First-principles data

* tetragonal NbTaK<sub>2</sub>O<sub>6</sub> [P4/mmm], neutral potassium vacancy, 40-site supercell: PBE (remark: doubtful: the moment doesn't fit the electron count, so bands are partly filled on this k-mesh) total magnetization of the cell 0.629 μB, highest spin magnetic moment among all atomic sites 0.034 μB
* SnSb2Te4, Ti substituting for Sb in a sheet, 1 in 8: PBEsol (remark: doubtful: the moment doesn't fit the electron count, so bands are partly filled on this k-mesh) total magnetization of the cell 0.875 μB, highest spin magnetic moment among all atomic sites 0.684 μB